Computed values

clean Ru(0001) versus OH/NH-terminated β-Si3N4(0001) (6.0 and 6.0 nm⁻², respectively), initial uptake of tricarbonyl(trimethylenemethane)ruthenium after the inhibitor acetic acid (100 Pa; a full layer wherever it stays), precursor at 10 Pa; transition-state theory on optB88-vdW//r2SCAN+rVV10 (no better than guessing on published processes) (remark: r2SCAN+rVV10 missed its lab check on sticking probabilities; first steps on ideal surfaces, not a film's selectivity; the limits are for a further step that takes 1 s or no time; the slab has a lower form; this approach missed its lab check on selectivity; uptake on Ru(0001) is rough; uptake on hydroxylated Si3N4 may be too low); lower limit of the base-10 logarithm of the rate of uptake on Ru(0001) relative to that on hydroxylated Si3N4 at 250 °C: -11.2; lower limit of the base-10 logarithm of the rate of uptake on Ru(0001) relative to that on hydroxylated Si3N4 at 350 °C: -9.5; upper limit of log10(uptake rate on Ru(0001) / uptake rate on hydroxylated Si3N4) at 250 °C: -9.9; upper limit of log10(uptake rate on Ru(0001) / uptake rate on hydroxylated Si3N4) at 350 °C: -7.3